Calculated properties

At the HSE06-D3(BJ)//r2SCAN+rVV10 with a ωB97M-V cluster correction level, the reaction O-SiH2(NEt2)* + N2H4 → O-SiH2(NHNH2)* + HNEt2 (co-reactant's ligand exchange; following O-H* + SiH2(NEt2)2 → O-SiH2(NEt2)* + HNEt2; the grafted Si is bonded to one O of the surface) on (101) surface of α-cristobalite SiO2 with 4.9 Q³ silanols per nm² (slab area 1.63 nm² per cell) (remark: not checked against measurements) shows an adsorption energy E_ads of the reactant (negative = exothermic) of -0.87 eV and an overall reaction energy ΔE (isolated reactants → isolated products) of 0.13 eV.

At the RPBE//r2SCAN+rVV10 level, the etch step (*Ge)(*GeF)2GeF + HF(g) → (*GeF)2GeF2 + *GeH (HF breaking the Ge-Ge back bond) on slab of Ge(110) whose top-layer atoms are each capped with one F (supercell cross-section 1.36 nm²) (remark: not checked against measurements) shows an adsorption energy E_ads before reaction (negative = exothermic) of 0.03 eV and an E_rxn (product minus isolated reactants) of 0.24 eV.